Simulation summary

GAM gives Y6P5As (C2/m) a density of states within about 0.4 eV of the Fermi level of 0.121 states/eV per atom.
r²SCAN+rVV10 gives a bismuth-for-antimony substitution (Bi_Sb) (4-fold site) in BaPdZnSb2 (Cmme) (1 in every 12 substituted) a density of states within about 0.4 eV of the Fermi level of 0.278 states/eV per atom.
BLYP predicts that a nickel-for-magnesium substitution (Ni_Mg) in Mg2GeO4 (I41/amd) (1 in every 8 substituted) (remark: doubtful: it includes the strain energy of another functional's geometry) has a substitution energy of 4.28 eV.
DFT (LDA) predicts that the (10-10) surface of BaCu2In (P63/mmc) (11.7 Å film) (remark: doubtful: it includes the strain energy of another functional's geometry) has a surface energy of 1.01 J/m².
DFT-PBEsol predicts that the (1 0 1) facet of Cu2PSe4 (I-42m) (14.5 Å thick film) has a work function of 5.28 eV.
DFT-PBEsol gives the (1 0 0) facet of RbAgO2 (Cmcm) (9.3 Å thick film) a theoretical band gap of 0.75 eV.
DFT (r2SCAN) gives a hafnium-for-chromium substitution (Hf_Cr) in Ta2CrC3 (P-3m1) (1 in every 8 substituted) a spin polarisation near the Fermi level of 3.99 % and a largest spin moment on one atom of 2.399 μB.
DFT (r2SCAN) gives a neutral vacancy on the oxygen sublattice (V_O) (site 6 of 7) in BaCuP2O7 (P-1) (periodic cell with 44 atoms) (remark: doubtful: two programs disagree under PBEsol) a net spin moment of the cell of 4 μB.
DFT (r2SCAN) gives a silicon-for-tin substitution (Si_Sn) in Fe2TlSnO6 (R3) (1 in every 4 substituted) a largest spin moment on one atom of 3.909 μB.
DFT-PBEsol predicts that neutral antisite indium on the gold sublattice (In_Au) (site 4 of 5) in Au5In6Sb4 (P1) (periodic cell with 30 atoms) has a density of states within about 0.4 eV of the Fermi level of 0.374 states/eV per atom.
PET-OMat-S (machine-learned potential) gives a neutral sulfur self-interstitial (S_i) in Zr3AlS (Cmcm) (30-atom supercell, referenced to the pure elements) (remark: doubtful: it relaxed to a cell whose proportions differ from the given one's by over 8%) a formation energy of -0.70 eV.
DFT (r2SCAN) gives Co2Pt2Ni3 (I4/mmm) a volume of 12.1 Å³ per atom.